With r2SCAN meta-GGA, we obtain for a (010) thin film of V3WRu2 (film thickness ~13 Å, {110}-oriented with respect to the parent cubic axes, Fe in place of the outermost Ru) (remark: doubtful) a magnetic moment of 0.00 μB per atom. Calculations on MnFeCo3PtNi2 in P2/m with r2SCAN meta-GGA yield a magnetic moment of 1.73 μB per atom.